Calculated properties

According to PBE, AgCuAl2 (R3m) (remark: doubtful) has a Fermi velocity averaged over the Fermi surface of 8.106 10⁵ m/s.
At the SevenNet-0 (machine-learned potential) level, ordered PdGe0.25Si0.75 (P21/m) shows a bulk modulus of 129 GPa.
According to r²SCAN, CaIn2 (Fd-3m) has a calculated band gap of 0.00 eV.
At the PBE+D3 level, LuLiH2F2 (R3m) (pressurized to 8 GPa) shows a calculated band gap of 3.31 eV.